crystal, symmetry, functional, "near-Fermi-level density of states (DOS, window half-width ≈ 0.4 eV) [states/eV per atom]", spin polarization near the Fermi level [%], largest atomic spin magnetic moment [μ_B]
trigonal HfVSe4, "P-3m1, trigonal", rVV10, 0.498, 69.19, 1.215